Calculated properties

Q: What does r2SCAN+rVV10//rev-vdW-DF2 give for the reaction Rh(acac)(cod)* → Rh(CH3C(O)CHC(CH2)O)(cod)* + H* on Rh(211) precovered with 7.9 O per nm² (1.78 nm² cell, acac: acetylacetonate, cod: 1,5-cyclooctadiene) (remark: the same calculation in rev-vdW-DF2 missed its lab check on clean surfaces' barriers; the clean surface was searched harder than the layer; the slab's lower magnetic state isn't used; it binds differently on the clean surface)?
A: The coverage-induced shift of the transition-state energy from its clean-surface value, both relative to the gas phase is 3.25 eV.

Q: What does r2SCAN+rVV10//rev-vdW-DF2 give for CH₃CH₂OH(ads) → CH₃CHOH(ads) + H(ads) on Mo(110) at a (CH₃)₃CN precoverage of 2.9 nm⁻² (slab area 1.75 × 10⁻¹⁴ cm² per cell) (remark: the same calculation in rev-vdW-DF2 missed its lab check on clean surfaces' barriers; the clean surface's cell may differ in width)?
A: The coverage-induced shift of the transition-state energy from its clean-surface value, both relative to the gas phase is 0.38 eV.